Compound & Symmetry & Functional & Optical dielectric constant & Optical index n & Δn & sub-bandgap reflectance & Electronic polarizability αe [Å³ per formula unit] \\
\hline
rhombohedral BaSr(SeO₃)₂ & R3̄, No. 148 & DFT-HSE06 & 2.91 & 1.71 & 0.132 & 0.068 & 16.7 \\